DFT results

[scalar-relativistic MP2] isolated neutral P–Xe atom pair, lowest electronic state found, relative to the separate atoms (remark: not checked against measurements): interaction energy at a separation of 0.45 Å = 1985.0 eV, interaction energy at a separation of 0.5 Å = 1490.9 eV, interaction energy at a separation of 0.6 Å = 894.2 eV, interaction energy at a separation of 0.7 Å = 544.3 eV, interaction energy at a separation of 0.8 Å = 343.8 eV, interaction energy at a separation of 0.9 Å = 228.7 eV
[harmonic transition-state theory on RPBE//rev-vdW-DF2] the reaction NH2* → NH* + H* on Ni-terminated δ-Ni2Si(100) (axes b < a < c): 200 °C forward rate constant, log10(k/s⁻¹) = -2.8, 300 °C forward rate constant, log10(k/s⁻¹) = 0.0, 400 °C forward rate constant, log10(k/s⁻¹) = 1.9, base-10 logarithm of the per-site reverse rate constant in s⁻¹ at 300 °C and unit coverages = 4.4
[r²SCAN+rVV10] HBr/InP(110) (6.1 molecules nm⁻² adsorbed on the clean surface), 1.47 nm² cell (remark: a rebuilt layer, which a real surface needn't reach): ⟨q_Bader⟩ before modification, lifted surface P bonded to 2 added H = -0.82 e, average Bader charge after modification on lifted surface P bonded to 2 added H = 0.76 e, mean intact P–In back-bond length prior to modification for a raised surface P atom that binds 2 added H = 2.509 angstrom, average length of the remaining back bonds to In on the modified surface, for lifted surface P binding 2 added H = 2.600 angstrom
[r²SCAN+rVV10] cluster of 3 In atoms on Si(111) terminated by a single H on each top Si atom, unreacted with the surface (remark: this method missed its lab check; rests on an intact structure that is metastable against reacting with the surface): energy of the heaped or upright form less the flat-lying form = 0.05 eV
[PBEsol ΔSCF on r²SCAN+rVV10 geometries] bare Ir(111), C atom (bonded to 3 H and C) of intact adsorbed EtCOOH, coverage 0.98 per nm² (remark: its lab check passed, but had no case like this; the hole is probably overscreened in this small cell): carbon 1s electron binding energy below the Fermi level after calibration against a single experimental peak = 285.18 eV
[PBEsol on r²SCAN geometries] substitutional palladium on an tungsten site in a-WN, mean over sites (remark: not checked against measurements; a learned potential made the glass; some hops don't start from their lowest state; sites were chosen for an easy hop of the host's atom): jump barrier into an adjacent tungsten vacancy = 0.16 eV
[harmonic transition-state theory on r²SCAN+rVV10//rev-vdW-DF2] the reaction CH3N* → CH2N* + H* on Si-terminated PtSi(011) (axes b < a < c) (remark: the same calculation in rev-vdW-DF2 missed its lab check on barriers): base-10 logarithm of the per-site reverse rate constant in s⁻¹ at 300 °C and unit coverages = 3.9
[r2SCAN] alpha-quartz SiO2, C–F complex (C_Si–F_O), charge 0, C1 symmetry, atom: the defect's F, with 1 Si as neighbours: single-atom spring constant k_max along the stiffest direction with all other atoms clamped = 37.0 eV/Å², intermediate principal value of the onsite force-constant tensor Φ_ii (all other atoms clamped) = 3.80 eV/Å², on-site IFC (softest axis, other atoms fixed) = 3.62 eV/Å²
[LAK on r²SCAN geometries] amorphous Ga-Zn oxide (Ga:Zn = 2:1), O vacancy (charge +1; the missing O was bonded to 2 Ga and 2 Zn; nearest metals Ga at 1.8 Å, Ga at 2.0 Å, Zn at 2.5 Å, Zn at 2.5 Å and Zn at 2.8 Å) (remark: not checked against measurements; a learned potential made the glass; this form is never the stable one in HSE06): standard deviation of the full EPR spectrum due to In, Ga and H hyperfine splittings = 54.8 mT, square root of the second central moment of the full EPR spectrum due to In, Ga and H hyperfine interactions without the nucleus contributing most = 32.0 mT, spin delocalization (participation ratio, fraction of the ~170-atom cell) = 0.057
[r2SCAN] amorphous oxide of In and Zn in the atomic ratio 1:1, In atom (bonded to 5 O and 1 H; to 6 O without the defect; 1.98 Å from the defect) at an O vacancy holding one H (charge +1; as H on metal; the missing O was bonded to 3 In and 1 Zn; nearest metals Zn at 1.9 Å, In at 2.2 Å, In at 2.6 Å, In at 2.7 Å and Zn at 2.7 Å) (remark: not checked against measurements; a learned potential made the glass; without the cell's charged background, about 0.2 eV higher per unit of positive charge; with the core hole its sign may differ): initial-state contribution to the In 1s binding energy shift from the average over In atoms in the defect-free film = 0.54 eV, In 1s binding energy shift in the initial-state approximation, relative to the same atom without the defect = 0.43 eV
[r²SCAN+rVV10] clean TiN (100) facet, reaction SiMe3(OMe) → C4H11OSi* + H* (by C-H scission, with the H going to the surface's N; SiMe3(OMe) = methoxytrimethylsilane), 1.16 nm² cell (remark: not checked against measurements): ΔE_rxn (separated reactants → adsorbed products) = -0.27 eV
[r2SCAN] an extra Ru atom in amorphous La2O3, charge +2, Fermi level at mid-gap, mean over cells' lowest sites (remark: not checked against measurements; a learned potential made the glass; the glass settled further in some cells): solution energy relative to bulk Ru = 1.04 eV, E_sol (ref. free Ru atom) = -5.24 eV
[r2SCAN] β-Ga2O3 (space group C2/m, #12), N substituting for O, threefold (two tetrahedral Ga neighbors) O site, charge -1: on-site force constant of N along the softest direction = 4.2 eV/Å², on-site force constant of N along the intermediate principal axis = 33.2 eV/Å², on-site force constant of N along the stiffest direction = 35.0 eV/Å²
[HSE06 at r²SCAN's lattice] ordered Hf0.5Zr0.5O2 (space group Pc, #7), Ga–H complex (Ga_Hf–H_i), polar orthorhombic phase, Hf and Zr in alternate (001) planes, charge 0, C1 symmetry: hydrogen–oxygen bond distance in the defect center = 0.973 angstrom, H...O separation between the hydrogen of the defect and the closest acceptor it points towards = 1.879 angstrom
[B2GP-PLYP-D3(BJ)//ωB97X-D3(BJ)] gas-phase dissociative electron attachment e⁻ + Nb(OEt)2 → Nb(OEt) + OEt⁻ (remark: not checked against measurements): thermodynamic threshold energy at 0 K = 3.74 eV
[HSE06] oxygen vacancy in an O-rich Mo(110)/m-HfO2(010)/Mo(110) stack (5.6 additional O per nm²), 9.8 Å from the electrode's outer plane at interface 1, in the monoclinic HfO2, at a site bonded to 3 Hf, 9.4×10¹³ per cm² (remark: one site in one model; not checked against measurements): E^f at E_F of the metal electrode, vs. O2 molecules = 6.57 eV, reaction energy for O scavenging from this site by the electrode, interstitial incorporation in its interior (negative = exothermic) = 6.07 eV, energy cost of taking O from this site to the nearer interface (negative = energy gain) = 2.89 eV